Computed values

1. (100)-oriented YbNi₂Ge₂ surface in I4/mmm, tetragonal, d_slab = 8.0 Å: DFT-PBEsol γ_surf 1.51 J/m^2
2. ZnTe in F-43m, Mo substituting for Zn, 1 in 16: DFT-PBEsol substitution energy E_sub 3.70 eV
3. (100)-oriented CdZnSSe surface in Pmn2₁, orthorhombic, d_slab = 4.0 Å: DFT-HSE06 γ_surf 0.28 J/m^2
4. BaIr2PdGa4 in R-3m, (11-20) surface, 8.5 Å film: DFT-PBEsol γ_surf 1.18 J/m^2
5. MgTiOs2 in Cmmm: PET-MAD-S 1.6 (machine-learned potential) volume per atom 14.9 Å3/atom
6. Pd₄AuIn₃ in P4/mmm, tetragonal: DFT-r2SCAN density of states N(E) averaged over approximately EF ± 0.4 eV 0.351 states/eV per atom
7. Ga₇N₃As₄ in R3, rhombohedral: DFT-r2SCAN unit cell dimension a 9.601 angstrom, cell parameter along the c axis 8.937 angstrom
8. Fr₂Cs₂CuBr₃ in Cmmm, orthorhombic: DFT-PBEsol average distance between Cs and its 6 nearest neighbours 3.627 angstrom
9. Y₄LuP₅ in I4/m, tetragonal: DFT-r2SCAN unit cell dimension a 8.937 angstrom, cell parameter along the c axis 5.653 angstrom, crystal density 5.043 g cm⁻³, mean nearest-neighbor separation 2.809 angstrom, average distance between Y and its 6 nearest neighbours 2.831 angstrom
10. VSnS₄ in P2/c, monoclinic, two-dimensional (2D) nanosheet, N = 2 layers: HISS magnetic moment per atom 0.17 μB/atom
11. Mn2ZnC in R-3m, (11-20) surface, 7.0 Å film: DFT-HSE06 density of states N(E) averaged over approximately EF ± 0.2 eV 0.349 states/eV per atom, electron spin polarization in an energy window around EF -6.28 %, largest single-site spin moment (m_max) 3.320 Bohr magnetons
12. KNa2VO4 in I-42m, (100) surface, 8.6 Å film: GW (G₀W₀@PBEsol) calculated bandgap 6.35 eV
13. Sc₃Co₂Zn in P4/mmm, tetragonal: DFT-PBEsol bulk elastic modulus 110 GPa
14. CdHg4SSe4 in Imm2, (010) surface, 4.3 Å film: DFT-r2SCAN γ_surf 0.19 J/m^2
15. Co₄Pt₅Ni₄ in I4/m, tetragonal: MACE-MPA-0 (machine-learned potential) (remark: without LO-TO splitting) ω_max(Γ) 236 cm-1
16. ScAu₃O₆ in P-1, triclinic, Pt_Au center (site 1 of 3), site fraction 1/9: TM M_tot per cell 0.999 Bohr magnetons, largest single-site spin moment (m_max) 0.455 Bohr magnetons